Calculated properties

Compound & Space group & Case & Method & Result \\
\hline
KPtSc₂Te₆ & No. 166 & - & rev-vdW-DF2 & volume 28.8 Å³/atom \\
BeCN₂ & No. 36 & - & HSE06 & computed least direct gap 3.48 eV \\
LiCaCu4 & P-6m2 & - & PBE & spin polarisation of the current, negative for the minority spin 0.0 % \\
KNbNF3 & Cc & no spin & r²SCAN+rVV10 & energy of formation -2.63 eV/atom \\
NbOsSn & No. 216 & - & r2SCAN & energy of formation -0.10 eV/atom \\
TaRh & No. 123 & - & PBEsol & density 15.33 g/cm³; states at Fermi level 0.72 per eV per atom \\
Ti₃Os & No. 225 & - & r2SCAN & density 8.82 g/cm³; cohesive energy 5.97 eV/atom; states at Fermi level 0.53 per eV per atom \\
YCd₃ & No. 63 & - & r2SCAN & density 7.58 g/cm³; cohesive energy 2.16 eV/atom; states at Fermi level 0.438 per eV per atom \\
Na₅Mg₇Ag₂Sb₇ & No. 6 & - & r2SCAN & net moment 0.00 μB/atom \\
CaZn2N2 & P-3m1 & - & r²SCAN+rVV10 & energy of formation -0.60 eV/atom \\
Er3CuSiS7 & P63 & - & r²SCAN+rVV10 & static permittivity 14.8 \\
LiAgGe₂Te₃ & No. 8 & - & r2SCAN & energy of formation -0.24 eV/atom \\
Na₄Mg₅Se₅Cl₄ & No. 31 & - & PBEsol & density 2.66 g/cm³ \\
ordered KBr₀.₇₅Cl₀.₂₅ & No. 221 & - & HSE06 & computed band gap 5.86 eV \\
Zr₃V₂Si₃B & No. 193 & - & a learned potential, on a structure that the potential relaxed and DFT didn't & volume by a learned potential, on a structure that it relaxed and DFT didn't 15.07 Å³ per atom; formation energy by a learned potential, on a structure that it relaxed and DFT didn't -0.781 eV per atom; energy above rivals by a learned potential, on a structure that it relaxed and DFT didn't 89 meV per atom \\
Rh2ZnH2 & Imm2 & - & PBEsol & energy of formation -0.17 eV/atom \\
BaPtCd₂ & No. 63 & - & derived from r²SCAN and from Eliashberg theory (on PBEsol's linear response) & thermodynamic critical field at 0 K 1 mT \\
BaIrGeH & P3m1 & - & r2SCAN & volume 20.7 Å³/atom \\
monoclinic chlorate of potash & No. 11 & - & the Bethe-Salpeter equation (on r²SCAN's bands) & binding energy of the lowest singlet exciton by the Bethe-Salpeter equation 3.102 eV; height of the first bright exciton above the lowest singlet 466 meV; total oscillator strength of the first bright exciton 0.76 per nm³; best-polarised oscillator strength of the first bright exciton 2.3 per nm³; height of the lowest singlet exciton above the lowest triplet 1061.4 meV \\
UO3 & P-1 & - & r²SCAN+D4 & net moment 0.00 μB/atom \\
Cs4AgGaTe4 & I222 & - & r2SCAN & energy of formation -1.01 eV/atom \\
Ti₂CoOs & No. 225 & - & r2SCAN & density 10.16 g/cm³; cohesive energy 6.16 eV/atom; states at Fermi level 0.51 per eV per atom \\
BaSn₃ & No. 221 & - & r2SCAN & density 6.68 g/cm³; energy above competing phases 164 meV/atom; cohesive energy 3.31 eV/atom; states at Fermi level 0.25 per eV per atom \\
NaLaMgTeO₆ & No. 146 & - & r2SCAN & net moment 0.00 μB/atom \\